Simulation summary

Sn7Ge in P-43m, -1.5% biaxial strain in the (110) plane / GFN1-xTB (tight binding) / strain energy per atom 3.836 meV per atom / avg. in-plane stress (+ = tension) -1.072 GPa
tetragonal SrHfO3 in I4/mcm, +2.25% uniaxial strain along [100], other dimensions held / PET-OMat-S (machine-learned potential) / strain energy per atom 5.424 meV per atom / uniaxial stress (+ tensile, − compressive) 5.455 GPa
Cd3Pb3S2Se4 in P4mm, -1.6% biaxial strain in the (110) plane / DFT-PBE / strain energy per atom 5.747 meV per atom / avg. in-plane stress (+ = tension) -2.166 GPa
SnHf2SiO8 in I-4m2, +1% biaxial strain in the (100) plane / SevenNet-l3i5 (machine-learned potential) / strain energy per atom 3.177 meV per atom / avg. in-plane stress (+ = tension) 4.054 GPa